Calculations on the Zr–S complex (ZrHf–SO) in monoclinic hafnium(IV) oxide (charge -1, spin 1/2, on the O site with 3 Hf at a mean 2.08 Å, about C1 symmetry, nucleus: Hf with 7 O at 2.05 to 2.26 Å, 5.6 Å from the atom with the most spin) with DD-PBE0 on HSE06 geometries (remark: hardly checked against measurements for such a metal; the isotropic part lacks core polarization) yield an isotropic hyperfine coupling constant of ¹⁷⁷Hf of 6.81 MHz and a ¹⁷⁷Hf anisotropic hyperfine parameter b (A∥ = a + 2b) of -0.17 MHz.